First-principles data

compound; space group; system; functional; result
Ti₄HfN₅; I4/mmm; +1.5% strain applied along the [110] axis; DFT (r2SCAN); volume 10.1 Å³ per atom
SnIn₂PbO₆; R3̄; -; TM; calculated band gap 1.99 eV